Si–C bond cleavage in the low-k organosilicate cluster model Si(OSiH3)3–CH3 by two HF molecules in aqueous solution, 3 further explicit waters, etchant at 1 mol/L, its parts already together, associative path; PBE0-D3(BJ)/SMD//B3LYP-D4 (remark: this method missed its lab check); ΔG of the reactant complex vs. separated reactants (25 °C): 32.6 kJ mol⁻¹; Gibbs free energy of the first transition state (Si-F bond formation and H transfer) relative to the separated reactants at 25 °C: 90.9 kJ mol⁻¹; G_rel of the intermediate (adduct, 25 °C, separated reactants as reference): 77.8 kJ mol⁻¹; Gibbs free energy of TS2 (Si–C bond cleavage with 2 H transfers) relative to the separated reactants at 25 °C: 179.3 kJ mol⁻¹; G_rel of the product complex (25 °C, reference: infinitely separated reactants): -51.3 kJ mol⁻¹
Ge–O bond cleavage in GeCl(OH)2-OGeH3 (a cluster model of GeO2) by F⁻ in aqueous solution, 3 further explicit waters, etchant at 1 mol/L, associative path; ωB97M-V/C-PCM//B3LYP-D4 (remark: this method missed its lab check); ΔG of the reactant complex vs. separated reactants (25 °C): 8.8 kJ mol⁻¹; G_rel of the 1st TS (forming Ge–F bond, 25 °C, zero at separated reactants): 16.4 kJ mol⁻¹; Gibbs free energy of the first intermediate (adduct) relative to the separated reactants at 25 °C: -23.9 kJ mol⁻¹; Gibbs free energy of TS2 (Ge–O bond formation) relative to the separated reactants at 25 °C: 13.1 kJ mol⁻¹; Gibbs free energy of the second intermediate (adduct) relative to the separated reactants at 25 °C: -0.2 kJ mol⁻¹; Gibbs energy ΔG of transition state 3 (involving 2 hydrogen transfers) at 25 °C referenced to the reactants at infinite separation: 33.5 kJ mol⁻¹
aqueous cleavage of the Hf-O bond of Hf(OH)3-OZr(OH)3 (a cluster model of doped or mixed HfO2) by HF, 3 further explicit waters, etchant at 1 mol/L, a path on which the metal first binds the new group; LC-ωPBE-D3(BJ)/SMD//B3LYP-D4 (remark: this method missed its lab check; includes the metal's uptake of water; the metal may hold too few waters; forms with a further bridge, which can be much lower, were left out); ΔG of the reactant complex vs. separated reactants (25 °C): -78.1 kJ mol⁻¹; G_rel of the 1st TS (forming Hf–F bond, 25 °C, zero at separated reactants): -58.4 kJ mol⁻¹; Gibbs free energy change from the separated reactants to the bond-intact intermediate bearing a new non-water ligand on the metal center at 25 °C: -135.6 kJ mol⁻¹; ΔG_TS2 relative to the free reactants (Hf-O breaking, T = 25 °C): -61.3 kJ mol⁻¹; G_rel of the product complex (25 °C, reference: infinitely separated reactants): -89.2 kJ mol⁻¹
aqueous cleavage of the Si-C bond of Si(OH)3-CH2Cl (a cluster model of a low-k film, as made or after a plasma) by water, 3 further explicit waters, in pure water, associative path; PBE0-D3(BJ)/SMD//B3LYP-D4 (remark: this method missed its lab check); ΔG of the reactant complex vs. separated reactants (25 °C): 5.2 kJ mol⁻¹; G_rel of the intermediate (adduct, 25 °C, separated reactants as reference): 58.3 kJ mol⁻¹; Gibbs free energy of TS2 (Si–C bond cleavage with 2 H transfers) relative to the separated reactants at 25 °C: 165.0 kJ mol⁻¹; G_rel of the product complex (25 °C, reference: infinitely separated reactants): -83.7 kJ mol⁻¹
joint attack of HF and H3O⁺ on Si(OH)3-OGa(OH)2(H2O) (a cluster representing gallium silicate) that breaks the Si–O bond in water, 3 further explicit waters, etchant at 1 mol/L, its parts already together, associative path; ωB97M-V/SMD//B3LYP-D4 (remark: this method missed its lab check; includes the metal's uptake of water; the metal may hold too few waters; forms with a further bridge, which can be much lower, were left out); ΔG of the reactant complex vs. separated reactants (25 °C): -21.4 kJ mol⁻¹; Gibbs free energy of the first transition state (Si-F bond formation and H transfer) relative to the separated reactants at 25 °C: 30.6 kJ mol⁻¹; Gibbs free energy of the first intermediate (adduct) relative to the separated reactants at 25 °C: 20.5 kJ mol⁻¹; ΔG(separated reactants → TS2) at 25 °C with 2 H transfers in TS2: 20.8 kJ mol⁻¹; Gibbs free energy of the second intermediate (adduct) relative to the separated reactants at 25 °C: -0.4 kJ mol⁻¹; Gibbs energy ΔG of transition state 3 (involving 2 hydrogen transfers) at 25 °C referenced to the reactants at infinite separation: 16.8 kJ mol⁻¹
OH⁻-mediated In–As bond scission in the InAs model cluster InCl2(H2O)-AsH2 in water, 3 further explicit waters, etchant at 1 mol/L, hydrolysis; ωB97M-V/C-PCM//B3LYP-D4 (remark: this method missed its lab check; includes the metal's uptake of water; the metal may hold too few waters); ΔG of the reactant complex vs. separated reactants (25 °C): -59.4 kJ mol⁻¹; Gibbs energy of the first transition state relative to the separated reactants (3 H transfers, 25 °C): 57.6 kJ/mol; relative Gibbs free energy of the intermediate at 25 °C (bond not yet cleaved, nothing new on the metal centre apart from water, separated reactants = 0): 1.8 kJ mol⁻¹; ΔG_TS2 relative to the free reactants (In-As breaking, T = 25 °C): -2.4 kJ mol⁻¹; G_rel of the product complex (25 °C, reference: infinitely separated reactants): -25.0 kJ mol⁻¹
H2PO4⁻-mediated Mo–O bond scission in the MoO3 model cluster MoO2(OH)-OMoO2OH in water, 3 further explicit waters, etchant at 1 mol/L, a path on which the metal first binds the new group; r²SCAN-D4/SMD//B3LYP-D4 (remark: this method missed its lab check; includes the metal's uptake of water; the metal may hold too few waters; forms with a further bridge, which can be much lower, were left out); ΔG of the reactant complex vs. separated reactants (25 °C): -54.2 kJ mol⁻¹; Gibbs free energy of the first transition state (Mo-O bond formation and H transfer) relative to the separated reactants at 25 °C: -50.6 kJ mol⁻¹; Gibbs free energy change from the separated reactants to the bond-intact intermediate bearing a new non-water ligand on the metal center at 25 °C: -54.0 kJ mol⁻¹; G_rel of the product complex (25 °C, reference: infinitely separated reactants): -45.2 kJ mol⁻¹
the aqueous cleavage of the Ge-Si bond of GeH(SiH3)(OH)-SiH3 (a cluster model of SiGe) by F⁻, 3 further explicit waters, etchant at 1 mol/L, direct path with no adduct; ωB97M-V/C-PCM//B3LYP-D4 (remark: this method missed its lab check); ΔG of the reactant complex vs. separated reactants (25 °C): 24.9 kJ mol⁻¹; ΔG(INT) relative to isolated reactants (bond cleaved, new group on central atom, T = 25 °C): 126.5 kJ mol⁻¹; Gibbs free energy of the second transition state (H transfer) relative to the separated reactants at 25 °C: 129.6 kJ mol⁻¹; G_rel of the product complex (25 °C, reference: infinitely separated reactants): 15.1 kJ mol⁻¹
aqueous cleavage of the Si-O bond of Si(CH3)-O at a corner of the cage Si4O6, whose other corners bear H (a cluster model of a low-k organosilicate) by acid hydrolysis with H3O⁺, 3 further explicit waters, etchant at 1 mol/L, direct path with no adduct; r²SCAN-D4/SMD//B3LYP-D4 (remark: this method missed its lab check; probably too high, as the hydronium must stay beside the bond); ΔG of the reactant complex vs. separated reactants (25 °C): 32.4 kJ mol⁻¹; activation free energy with respect to the isolated reactants at 25 °C (Si–O scission with new Si–O bond formation and 2 H transfers): 73.9 kJ mol⁻¹; G_rel of the product complex (25 °C, reference: infinitely separated reactants): -27.6 kJ mol⁻¹
oxidation of the Si–H bond in the SiGe cluster model Si(GeH3)F2–H by H2O2 in aqueous solution, 3 further explicit waters, etchant at 1 mol/L, multistep oxidation; ωB97M-V/SMD//B3LYP-D4 (remark: this method missed its lab check); ΔG of the reactant complex vs. separated reactants (25 °C): 26.4 kJ mol⁻¹; Gibbs free energy of the first transition state (Si-O bond formation and H transfer) relative to the separated reactants at 25 °C: 38.6 kJ mol⁻¹; G_rel of the intermediate (adduct, 25 °C, separated reactants as reference): 34.5 kJ mol⁻¹; G_rel of the product complex (25 °C, reference: infinitely separated reactants): -437.8 kJ mol⁻¹
silicon nitride wet-etch step in which aqueous HF with acetic acid breaks the Si-N bond of the model cluster Si(OH)3-NHSiH3, 3 further explicit waters, etchant at 1 mol/L, its parts already together, associative path; ωB97M-V/SMD//B3LYP-D4 (remark: this method missed its lab check); ΔG of the reactant complex vs. separated reactants (25 °C): 25.1 kJ mol⁻¹; G_rel of the 1st TS (forming Si–F bond, 25 °C, zero at separated reactants): 36.2 kJ mol⁻¹; G_rel of the intermediate (adduct, 25 °C, separated reactants as reference): -13.2 kJ mol⁻¹; ΔG_TS2 relative to the free reactants (Si-N breaking, T = 25 °C): -4.8 kJ mol⁻¹; G_rel of the product complex (25 °C, reference: infinitely separated reactants): -39.9 kJ mol⁻¹
the aqueous oxidation of the Si-Si bond of Si(SiH3)2(OH)-SiH3 (a cluster model of silicon) by HO2⁻, no further explicit waters, etchant at 1 mol/L, multistep oxidation; ωB97M-V/SMD//B3LYP-D4 (remark: this method missed its lab check; with so few waters the separated reactants lie too high, so the etchant seems too reactive); ΔG of the reactant complex vs. separated reactants (25 °C): -28.9 kJ mol⁻¹; Gibbs free energy of the first transition state (Si-O bond formation and H transfer) relative to the separated reactants at 25 °C: 9.3 kJ mol⁻¹; G_rel of the intermediate (adduct, 25 °C, separated reactants as reference): -30.2 kJ mol⁻¹; G(TS2) − G(separated reactants) for Si–O bond making, Si–Si and O–O bond breaking and H transfer at 25 °C: -18.7 kJ mol⁻¹; G_rel of the product complex (25 °C, reference: infinitely separated reactants): -547.8 kJ mol⁻¹